Calculated properties

| Crystal | Symmetry | Functional | Largest atom-resolved magnetic moment [μB] | Saturation magnetic polarisation Js [T] | Spin polarization ratio at the Fermi energy (absolute value) [%] | Energetic preference for ferromagnetism over the lowest-lying alternative ordering [meV per magnetic atom] |
|---|---|---|---|---|---|---|
| Sc2HfN2 | R-3m | r2SCAN | 0.15 | 0.00 | 0.00 | -25 |